First-principles data

| Compound | System | Functional | Remark | Soft-mode frequency along a [cm-1] | Soft-mode frequency along b [cm-1] | Soft-mode frequency along c [cm-1] | Soft-mode share of the ionic permittivity along a | Soft-mode share of the ionic permittivity along b | Soft-mode share of the ionic permittivity along c |
|---|---|---|---|---|---|---|---|---|---|
| TiO₂:Sc (rutile, 2 Sc_Ti + 1 V_O in 8 f.u.) | most stable configuration found, (101)-oriented film pseudomorphic on RuO₂, P1 symmetry, axes of the ideal rutile cell | r2SCAN+rVV10 | this method missed its lab check; r2SCAN+rVV10 missed a lab check of how strain shifts anatase's soft mode; undoped rutile TiO2 comes out much too soft | 222 | 222 | 268 | 0.16 | 0.16 | 0.11 |
| Ca-alloyed rock-salt MgO containing 1 Ca in place of Mg per 16 formula units | stress-free, space group Im-3m, pseudocubic axes a ≤ b ≤ c | r2SCAN+rVV10 | this method missed its lab check | 343 | 343 | 343 | 0.34 | 0.34 | 0.34 |
| (Al + F)-doped rutile TiO₂ (8-f.u. cell, 1 Ti replaced with Al, 1 O replaced with F) | lowest-energy configuration found, (001) film under 0% biaxial strain, space group Cm, ideal rutile axes with a ≤ b | DFT-PBEsol | the same calculation in r2SCAN+rVV10 missed its lab check; the cell is polar, so this may be a frozen ferroelectric's response; r2SCAN+rVV10 missed a lab check of how strain shifts anatase's soft mode; undoped rutile TiO2 comes out much too soft | 91 | 91 | 91 | 0.12 | 0.12 | 0.12 |
| TiO₂:Al (rutile, 2 Al_Ti + 1 V_O in 8 f.u.) | lowest-energy ordering sampled, (101) thin film, 50% of the misfit with RuO₂ accommodated elastically, P1 structure, undistorted rutile axes | DFT-PBEsol | the same calculation in r2SCAN+rVV10 missed its lab check; r2SCAN+rVV10 missed a lab check of how strain shifts anatase's soft mode; undoped rutile TiO2 comes out much too soft | 265 | 265 | 128 | 0.18 | 0.15 | 0.36 |
| rutile TiO2 with 1 Lu for Ti and 1 F for O in 8 formula units | lowest arrangement found, stress-free, space group Imm2, the ideal rutile cell's axes a ≤ b | r2SCAN+rVV10 | this method missed its lab check; undoped rutile TiO2 comes out much too soft | 164 | 164 | 124 | 0.15 | 0.15 | 0.11 |
| rutile phase of TiO₂ | (100) film strained 50% of the way to the lattice of RhO2, space group Pnn2, the ideal rutile cell's axes | DFT-PBEsol | the same calculation in r2SCAN+rVV10 missed its lab check; functionals disagree on whether it's polar; the cell is polar, so this may be a frozen ferroelectric's response; r2SCAN+rVV10 missed a lab check of how strain shifts anatase's soft mode; undoped rutile TiO2 comes out much too soft | 127 | 135 | 151 | 0.98 | 0.97 | 0.99 |
| superlattice built from repeated rutile TiO₂/SiO₂ (100) bilayers | alternating 1 and 3 cation planes, zero stress, space group P2/m, ideal rutile axes | DFT-PBEsol | the same calculation in r2SCAN+rVV10 missed its lab check; undoped rutile TiO2 comes out much too soft | 296 | 296 | 81 | 0.15 | 0.40 | 0.92 |
| anatase phase of TiO₂ | (101) film, +2% epitaxial strain, C2/m phase, ideal anatase axes | DFT-PBEsol | the same calculation in r2SCAN+rVV10 missed its lab check; r2SCAN+rVV10 missed a lab check of how strain shifts anatase's soft mode | 255 | 169 | 314 | 0.77 | 0.94 | 0.98 |
| perovskite polymorph of LaAlO₃ | stress-free, space group Imma, pseudocubic axes a ≤ b ≤ c | DFT (LDA) | the same calculation in r2SCAN+rVV10 missed its lab check | 182 | 176 | 176 | 0.78 | 0.43 | 0.43 |
| Zr-substituted rutile TiO₂ (1 Zr_Ti per 8-f.u. cell) | coherent (110) epitaxy on MoO₂, film symmetry Cm, indexed on the ideal rutile cell with a ≤ b | DFT (LDA) | the same calculation in r2SCAN+rVV10 missed its lab check; for one orientation of the dopants; the cell is polar, so this may be a frozen ferroelectric's response; r2SCAN+rVV10 missed a lab check of how strain shifts anatase's soft mode; undoped rutile TiO2 comes out much too soft | 185 | 185 | 219 | 0.56 | 0.56 | 0.13 |
| perovskite polymorph of SrSnO₃ | (001)-oriented film under +3% biaxial strain, Pnma phase, pseudocubic axes with a ≤ b | DFT (LDA) | the same calculation in r2SCAN+rVV10 missed its lab check; r2SCAN+rVV10 missed a lab check of how strain shifts anatase's soft mode | 147 | 147 | 133 | 0.16 | 0.16 | 0.44 |
| rutile TiO2 with 2 Y for Ti and 1 O vacancy in 24 formula units | lowest arrangement found, stress-free, space group P1, the ideal rutile cell's axes a ≤ b | r2SCAN+rVV10 | this method missed its lab check; the rutile cell can't hold a distortion that may lower it; the cell is polar, so this may be a frozen ferroelectric's response; undoped rutile TiO2 comes out much too soft | 125 | 39 | 39 | 0.08 | 0.29 | 0.26 |